DD-PBE0 on HSE06 geometries gives a defect pair of a substitutional O impurity and a substitutional O impurity in cubic diamond (C) (charge +1, spin 1/2, about Cs symmetry, nucleus: C with 4 C at 1.47 to 1.55 Å, 1.47 Å from the atom with the most spin, mean of 2 alike) an A_iso(¹³C) of -27.0 MHz, an axial component b of the carbon-13 hyperfine tensor (A∥ = a + 2b) of 1.20 MHz and an integrated spin magnetization in the atom's Voronoi volume of -0.001 electrons. r2SCAN on HSE06 geometries gives Au at an interstitial site in 4H-SiC (P6_3mc) (4H polytype, charge 0, spin 1/2, about C1 symmetry, nucleus: C with 4 Si at 1.88 to 1.91 Å, 2.78 Å from the atom with the most spin) (remark: this charge is never the stable one; in a test radical the isotropic part was over 25% off the all-electron value) an A_iso(¹³C) of 22.4 MHz and an axial component b of the carbon-13 hyperfine tensor (A∥ = a + 2b) of 3.07 MHz.